{"compound": "(As0.875Ni0.125)2Se3", "space_group": "P2_1/c", "system": "randomly substituted solid solution", "method": "r2SCAN+rVV10", "formation energy per atom [eV/atom]": -0.1}
{"compound": "V0.5Ti0.5B2", "space_group": "P6/mmm", "system": "randomly substituted solid solution", "method": "DFT-r2SCAN", "formation energy per atom [eV/atom]": -0.9}
{"compound": "Ca(Cu0.75Rh0.25)2Si2", "space_group": "I4/mmm", "system": "randomly substituted solid solution", "method": "DFT-r2SCAN", "formation energy per atom [eV/atom]": -0.6}
{"compound": "Co21Ga0.5Cr1.5B6", "space_group": "Fm-3m", "system": "randomly substituted solid solution", "method": "DFT-r2SCAN", "formation energy per atom [eV/atom]": -0.1}